Calculated properties

At the DFT (PBEsol) level, a neutral native strontium interstitial in Sr$_{5}$Pd$_{2}$Ag [Fmmm, orthorhombic] (32-atom simulation cell) (remark: doubtful: it relaxed to a cell whose proportions differ from the given one's by over 8%) shows a density of states within about 0.4 eV of the Fermi energy of 0.638 states/eV per atom.

According to DFT-LDA, a substitutional silver impurity at the iridium site in IrAl$_{6}$Si$_{2}$ [P31m, trigonal] (sublattice concentration 1/6) (remark: doubtful) has a density of states within about 0.4 eV of the Fermi energy of 0.282 states/eV per atom.

At the HSE12s level, a neutral vacancy on the selenium sublattice in TaMo$_{3}$S$_{7}$Se [P3m1, trigonal] (48-atom simulation cell) shows a density of states within about 0.4 eV of the Fermi energy of 0.184 states/eV per atom.

At the r2SCAN+SOC level, a substitutional lithium impurity at the palladium site in SrPd$_{2}$GeP [I4mm, tetragonal] (sublattice concentration 1/10) shows a density of states within about 0.4 eV of the Fermi energy of 0.412 states/eV per atom.

At the rev-vdW-DF2 level, Ta$_{4}$IrC$_{2}$ [Cmcm, orthorhombic] shows a density of states within about 0.4 eV of the Fermi energy of 0.491 states/eV per atom.

At the BEEF-vdW level, Mg$_{2}$YPd [Cmcm, orthorhombic] shows a density of states within about 0.4 eV of the Fermi energy of 0.585 states/eV per atom.

According to DFT (PBEsol), TaWRu$_{2}$Co$_{4}$ [P4mm, tetragonal] has a density of states within about 0.4 eV of the Fermi energy of 0.925 states/eV per atom.

At the DFT (PBEsol) level, a neutral O vacancy (next to 2 Hf) in Ba3Hf2VO9 [P-3m1] (30-atom cell) (remark: doubtful) shows a density of states within about 0.4 eV of the Fermi energy of 0.255 states/eV per atom.

At the HSE06 hybrid DFT level, Zn substituting for Ti in Ti3AlC [Pm-3m] (1 in 24) shows a density of states within about 0.4 eV of the Fermi energy of 0.431 states/eV per atom.

At the r2SCAN meta-GGA level, a neutral native phosphorus interstitial in Zr$_{4}$GaPN$_{2}$ [P-6m2, hexagonal] (32-atom simulation cell) shows a density of states within about 0.4 eV of the Fermi energy of 0.305 states/eV per atom.

At the DFT (PBEsol) level, a substitutional tin impurity at the cobalt site in L21 FeCo$_{2}$Ge (sublattice concentration 1/16) shows a density of states within about 0.4 eV of the Fermi energy of 1.085 states/eV per atom, a spin polarisation in the vicinity of the Fermi level of -65.21 %, a net spin magnetisation per cell of 41.3 μ_B and a maximum site-projected spin moment of 2.792 μ_B.

According to r2SCAN meta-GGA, B substituting for C (site 2 of 2) in Zr5C3Sn2 [C2/m] (1 in 9) has a density of states within about 0.4 eV of the Fermi energy of 0.279 states/eV per atom.

According to r2SCAN meta-GGA, a substitutional lead impurity at the platinum site (site 3 of 3) in CoPt$_{3}$Ni$_{4}$ [Cm, monoclinic] (sublattice concentration 1/12) has a density of states within about 0.4 eV of the Fermi energy of 0.945 states/eV per atom, a spin polarisation in the vicinity of the Fermi level of -64.36 %, a net spin magnetisation per cell of 23.18 μ_B and a maximum site-projected spin moment of 2.124 μ_B.

According to DFT (PBEsol), CoCu [P3m1] has a density of states within about 0.4 eV of the Fermi energy of 0.806 states/eV per atom, a spin polarisation in the vicinity of the Fermi level of -52.23 % and a maximum site-projected spin moment of 1.650 μ_B.

According to r2SCAN meta-GGA, a neutral hydrogen interstitial in Pd$_{3}$As [P1, triclinic] (32-atom simulation cell) has a density of states within about 0.4 eV of the Fermi energy of 0.376 states/eV per atom.

According to r2SCAN+SOC, NbAu$_{2}$ [P6/mmm, hexagonal] has a density of states within about 0.4 eV of the Fermi energy of 0.345 states/eV per atom.

According to HSE06 hybrid DFT, Nb$_{4}$Ag$_{3}$ [P6/mmm, hexagonal] has a density of states within about 0.4 eV of the Fermi energy of 0.762 states/eV per atom.

At the r2SCAN meta-GGA level, ordered Sn$_{0.5}$Ge$_{0.5}$ [R3m, rhombohedral] shows a density of states within about 0.4 eV of the Fermi energy of 0.069 states/eV per atom.

According to DFT (PBEsol), Ge substituting for Al (next to 12 Al) in AuAl7 [Fm-3m] (1 in 56) (remark: doubtful) has a density of states within about 0.4 eV of the Fermi energy of 0.375 states/eV per atom.

At the DFT (PBEsol) level, a neutral antimony-on-yttrium antisite (next to 3 As and 3 Te) in Y$_{8}$SbAs$_{3}$Te$_{4}$ [R-3m, rhombohedral] (32-atom simulation cell) shows a density of states within about 0.4 eV of the Fermi energy of 0.357 states/eV per atom.

According to HSE06 hybrid DFT, a neutral magnesium-on-zirconium antisite (site 2 of 2) in MgZr$_{3}$N [Pmmm, orthorhombic] (30-atom simulation cell) has a density of states within about 0.4 eV of the Fermi energy of 0.455 states/eV per atom.

At the r2SCAN meta-GGA level, a neutral La vacancy in La2Pd4Sb3As [P-4m2] (30-atom cell) shows a density of states within about 0.4 eV of the Fermi energy of 0.443 states/eV per atom.

According to MS1, a neutral iron-on-lanthanum antisite in La$_{2}$FePdO$_{6}$ [R-3, rhombohedral] (30-atom simulation cell) (remark: not the ground state) has a density of states within about 0.4 eV of the Fermi energy of 0.213 states/eV per atom, a spin polarisation in the vicinity of the Fermi level of -27.17 %, a net spin magnetisation per cell of 11.46 μ_B and a maximum site-projected spin moment of 3.990 μ_B.

According to SOGGA, a substitutional lutetium impurity at the lanthanum site in La$_{2}$NiCuGe$_{2}$ [P-6m2, hexagonal] (sublattice concentration 1/8) has a density of states within about 0.4 eV of the Fermi energy of 0.724 states/eV per atom.

At the HSE06 hybrid DFT level, Zr$_{3}$Ru$_{4}$Ga [R-3m, rhombohedral] shows a density of states within about 0.4 eV of the Fermi energy of 0.317 states/eV per atom.

According to WC, V$_{3}$Te [Pm-3n, cubic] has a density of states within about 0.4 eV of the Fermi energy of 0.659 states/eV per atom, a Voigt–Reuss–Hill shear modulus of 101.2 GPa, an E$_{VRH}$ of 257.4 GPa, an elastic stiffness constant C$_{11}$ of 350.7 GPa, an elastic stiffness constant C$_{12}$ of 106.7 GPa and an elastic stiffness constant C$_{44}$ of 89.33 GPa.

According to SCAN+rVV10, a neutral vacancy on the platinum sublattice (site 3 of 4) in Pt$_{9}$ZnSn$_{2}$ [P4/mmm, tetragonal] (24-atom simulation cell) (remark: doubtful: the average over energy may be far from the value at the Fermi level itself, and can even change the other way) has a density of states within about 0.4 eV of the Fermi energy of 0.505 states/eV per atom.

According to optB86b-vdW, Sr$_{7}$In$_{3}$O$_{2}$ [P2/m, monoclinic] has a density of states within about 0.4 eV of the Fermi energy of 0.481 states/eV per atom.

According to DFT-LDA, TaW$_{2}$S$_{6}$ [Cm, monoclinic] (remark: doubtful: the average over energy may be far from the value at the Fermi level itself, and can even change the other way) has a density of states within about 0.4 eV of the Fermi energy of 0.292 states/eV per atom.

At the SCAN+rVV10 level, a neutral vacancy on the platinum sublattice (5-fold site) in Ca$_{2}$Pt$_{3}$PdSi$_{4}$ [C222, orthorhombic] (30-atom simulation cell) shows a density of states within about 0.4 eV of the Fermi energy of 0.407 states/eV per atom.

According to DFT (PBEsol), a substitutional manganese impurity at the iron site in Sr$_{3}$HfFe$_{2}$O$_{9}$ [P-3m1, trigonal] (sublattice concentration 1/6) has a density of states within about 0.4 eV of the Fermi energy of 0.271 states/eV per atom, a spin polarisation in the vicinity of the Fermi level of -34.87 % and a net spin magnetisation per cell of 16.97 μ_B.

According to DFT (PBEsol), Ca$_{2}$Ni$_{4}$ZnP$_{3}$ [P-4m2, tetragonal] has a density of states within about 0.4 eV of the Fermi energy of 0.529 states/eV per atom.